DFT results

Task: estimate the HSE06 on r2SCAN geometries result for an O atom (bonded to 2 In and 2 Ga; to 2 In and 1 Ga without the defect; 2.84 Å from the defect) at interstitial H (charge -1; as a hydroxyl; nearest metals Ga at 2.4 Å, In at 2.5 Å, Zn at 2.6 Å, In at 2.6 Å and Ga at 3.5 Å) in InGaZnO4 (amorphous, quench rate = 3 K/ps) (remark: such values missed their lab check; a learned potential made the glass; metals trap two of the electrons, and in HSE06 such forms are almost never as stable as charge +1; includes a lasting rearrangement of the glass).
Answer: ¹⁷O quadrupolar coupling constant C_Q 1.73 MHz